When Y2PN (P4/mmm) is calculated with optB88-vdW, the elastic stiffness coefficient c44 is 70.95 GPa, the νH is 0.199, the vL (polycrystal) is 6.702 km/s, the aggregate shear-wave velocity VS is 4.106 km/s and the elastic Debye temperature θD is 505.9 K.

When ScInN2 (R-3m) (at 6 GPa) is calculated with PBEsol, the cell volume per atom is 11.6 Å³/atom.